Simulation summary

compound, case, functional, remark, result
"HfO2(-111) (monoclinic, hydroxylated, 2.3 terminal OH nm⁻² + 2.3 bridging OH nm⁻²)", "F atom (bonded to Hf of the surface) of reacted ClF3 (split into ClF2 (on Hf) and F (on Hf)), θ = 0.76 nm⁻²", PBEsol ΔSCF on r²SCAN+rVV10 geometries, "its lab check passed, but had no case like this; other products may be lower", "core-level F 1s binding energy (from the vacuum level of the adsorbate-free surface, calibrated to one measured line) 689.01 eV"
amorphous Al2O3 surface with OH at an areal density of 7.2 nm⁻², "F atom (in a molecule with no bond to the surface; bonded to C; one of 3 alike) of intact adsorbed CF3COOH, θ = 0.90 nm⁻²", HSE06 ΔSCF on r²SCAN+rVV10 geometries, "its lab check passed, but had no case like this; one small patch, and a learned potential made the glass; the surface is metastable, as it has a lower form; at best metastable, as a reacted form is lower", "core-level F 1s binding energy (from the vacuum level of the adsorbate-free surface, calibrated to one measured line) 693.63 eV"
α-quartz SiO2(0001) with 9.7 F per nm², surface F atom (bonded to Si; 0.9 Å below the surface's top heavy atom; one of 7 alike), r²SCAN ΔSCF on r²SCAN+rVV10 geometries, "its lab check passed, but had no case like this", "core-level F 1s binding energy (from the vacuum level, calibrated to one measured line) 693.49 eV"
H-terminated Si(100)-(2×1) (one H per dimer atom), "F atom (in FN; bonded to N) of reacted NF3 (split into FN (on Si) and 2 × F (on Si)), θ = 0.85 nm⁻²", r²SCAN ΔSCF on r²SCAN+rVV10 geometries, "other products may be lower; less sure, as electrons probably drifted into a level that the hole pulls down", "core-level F 1s binding energy (from the vacuum level of the adsorbate-free surface, calibrated to one measured line) 689.71 eV"